DFT results

Sr₂SbCl (R3̄m, rhombohedral) / AM05 (remark: doubtful) / conduction-band effective mass: 0.27 mₑ
LaPtBiO₆ (P312, trigonal) / OFR2 / conduction-band effective mass: 0.91 mₑ
SrAlInSnO₆ (R3, rhombohedral) / TASK / conduction-band effective mass: 0.33 mₑ
Ra₄Sr₂Se₅S (C2/m, monoclinic) / PBEsol (remark: doubtful) / conduction-band effective mass: 0.41 mₑ
YSbO₃ (R3m, rhombohedral) / PBEsol / conduction-band effective mass: 0.68 mₑ
GaAl₆As₇ (I4̄m2, tetragonal) / PBEsol (remark: doubtful) / conduction-band effective mass: 0.32 mₑ
MgHg₂Zn₂S₅ (I4̄m2, tetragonal) / PBEsol / conduction-band effective mass: 0.12 mₑ
NaLiPdF₆ (P312, trigonal) / mBEEF (remark: doubtful) / conduction-band effective mass: 4.14 mₑ
NaLi₂V₃O₆ (Cm, monoclinic) / PBEsol (remark: doubtful) / conduction-band effective mass: 1.27 mₑ
K₄AgCl₅ (R3̄m, rhombohedral) / PBEsol+D3 / conduction-band effective mass: 0.58 mₑ
LaWN₃ (Pmc2₁, orthorhombic) / r²SCAN / conduction-band effective mass: 0.35 mₑ
Sr₂PCl (R3̄m, rhombohedral), using the Ba₂PCl cell parameters / GLLB-SC (remark: doubtful) / conduction-band effective mass: 0.62 mₑ
Ga₂AlP₂Sb (Cm, monoclinic) / TASK / conduction-band effective mass: 0.26 mₑ
In₄AlPAs₄ (I4̄m2, tetragonal) / r²SCAN / conduction-band effective mass: 0.05 mₑ
Rb₂AuI (R3̄m, rhombohedral) / LDA (remark: doubtful) / conduction-band effective mass: 0.35 mₑ
La₄S₂TeSeH₄ (C2/m, monoclinic) / r2SCAN+D4 / conduction-band effective mass: 0.41 mₑ
BeZnSi₂P₄ (I4̄, tetragonal) / PBEsol (remark: doubtful) / conduction-band effective mass: 0.31 mₑ
CsLiZnO₂ (P3m1, trigonal) / PBEsol+D3 / conduction-band effective mass: 0.30 mₑ
SrSnSe₂ (R3̄m, rhombohedral) / mTASK / conduction-band effective mass: 0.30 mₑ
NaZn₂AlS₄ (I4̄2m, tetragonal) / HSE06 / conduction-band effective mass: 0.24 mₑ
Na₂InGaSe₄ (I4̄2m, tetragonal) / r2SCAN+D3(BJ)-ATM+SOC / conduction-band effective mass: 0.19 mₑ
Ca₂Ga₂Al₂Se₇S (Pm, monoclinic) / r²SCAN / conduction-band effective mass: 0.46 mₑ
Ba₃Lu₄O₉ (R3̄, rhombohedral) / PBEsol / conduction-band effective mass: 0.41 mₑ
LiBaSb (P4/nmm, tetragonal) / LDA (remark: doubtful: the gap is so narrow that the bands may be inverted) / conduction-band effective mass: 0.57 mₑ